Calculated properties

We ran DFT-r2SCAN on ordered Ga0.5Al0.5O [Ima2] and found that its magnetic moment per atom is 0.00 μB/atom.

We ran r2SCAN+U+rVV10 on a (10-12)-oriented surface of TiNi7O16 [P-3m1] (spin-restricted) (remark: perhaps lowered by a distortion) and found that its surface energy γ is 2.06 J m-2.

We ran r2SCAN+rVV10 on RuCd8Hg3Se12 [P1] and found that its max. atomic moment is 2.51 μ_B, its magnetic polarization J is 0.00 T and its energy of the lowest non-ferromagnetic order relative to the ferromagnetic state is -17 meV per magnetic atom.

We ran r2SCAN+rVV10, averaged at 300 K on Sn2TiO4 [P4_2/mbc] and found that its direction-averaged hole mass is 1.13 m_0.

We ran r2SCAN+U on a (01-12)-oriented surface of Mn3TeO6 [R-3] and found that its surface energy γ is 1.00 J m-2.

When RhMn3Sc2Si4 [P-4m2] is calculated with DFT-r2SCAN, the minimum swap energy ΔE_swap over pairs of unlike atoms is 0.08 eV.

We ran r2SCAN+U on HgNi8Co3P8O32 [P1] and found that its compression modulus is 104 GPa.

We ran DFT-r2SCAN on a (103)-oriented surface of GaCdBO4 [I-4] and found that its surface energy γ is 1.22 J m-2.

When the (101) surface of LaCu [Pnma] is calculated with DFT-r2SCAN, the r2SCAN E_ads(NH3, molecular) is -0.72 eV.

When Al2Si2O9H4 [Cc] is calculated with r2SCAN+D4, the shear modulus is 26 GPa and the modulus of elasticity is 68 GPa. In the lab, Al2Si2O9H4 (kaolinite, P1) shows a shear modulus of 19.7 GPa and a Young's modulus of 51.97 GPa.

When V2MnO5 [Cmcm] is calculated with r2SCAN+rVV10, the compression modulus is 111 GPa.

When CaLa2Cu2Pb2As4 [P-3m1] is calculated with DFT-r2SCAN, the volume is 25.1 Å3/atom.

We ran DFT-r2SCAN on a (201)-oriented surface of Nb2NiMg2O8 [C2/c] and found that its surface energy γ is 1.22 J m-2.

When Gd4N2Se3 [C2/m] is calculated with DFT-r2SCAN, the shear modulus is 38 GPa and the modulus of elasticity is 96 GPa.

We ran RPBE on a (311)-oriented surface of K2Cs [Fd-3m] and found that its surface energy γ is 0.08 J m-2.

When GaCdAgTe3 [C222_1] is calculated with DFT-HSE06, the computed minimum vertical gap between the valence and conduction bands is 1.29 eV and the computed band gap with SOC is 1.04 eV.